First-principles data

formula & space group & theory & calculated minimum direct gap minus fundamental gap from G0W0, excluding exciton binding [eV] \\
\hline
rock salt strontium telluride & - & G0W0@r2SCAN & 0.80 \\
CaHgTi$_{2}$O$_{6}$ & I$\bar{4}$2m & G0W0@r2SCAN & 0.10 \\
ZnBeTe$_{2}$ & I$\bar{4}$2d & G0W0@r2SCAN & 0.04 \\
C8H10BN & P21 & G0W0@r2SCAN & 0.00 \\
m-hafnium oxide & - & G0W0@r2SCAN & 0.08 \\
molybdenum trioxide (MoO$_{3}$) & P31m & G0W0@r2SCAN & 0.38 \\
RbBaSnNbO$_{6}$ & F$\bar{4}$3m & G0W0@r2SCAN & 0.05 \\
ZnGa$_{2}$ON$_{2}$ & P3m1 & G0W0@r2SCAN & 0.00 \\
GeTe$_{2}$S$_{8}$O$_{18}$F$_{6}$ & P$\bar{1}$ & G0W0@r2SCAN & 0.00 \\
BPH$_{4}$ & Amm2 & G0W0@r2SCAN & 0.07 \\
wurtzite AlP & P63mc & G0W0@r2SCAN & 0.55 \\
As$_{3}$Cl$_{7}$ & P$\bar{1}$ & G0W0@r2SCAN & 0.03 \\
ordered Mg$_{0.5}$Zn$_{0.5}$AlSbTe & P2$_{1}$ & G0W0@r2SCAN & 0.00 \\
ZnGa$_{2}$SnN$_{4}$ & I$\bar{4}$2m & G0W0@r2SCAN & 0.00 \\
SbAs7Cl20 & P1 & G0W0@r2SCAN & 0.00 \\
PdRe2O8 & C2221 & G0W0@r2SCAN & 0.02 \\